cubic Mo [No. 229], cleavage fracture on a (100) plane decorated with As_Mo substitutional defects, 2.52 As atoms/nm² (1 per 4 primitive surface cells), charge-neutral supercell, cleaved between atomic layers 1.58 Å apart by DFT (r2SCAN) (remark: this method missed its lab check; r2SCAN probably overstates the clean faces' magnetism) → change in the relaxed work of separation per As atom (its segregation energy from the crystal to the new surface, negative if it embrittles) -2.54 eV, relative change in the relaxed work of separation (from the pure crystal's) -15.1 %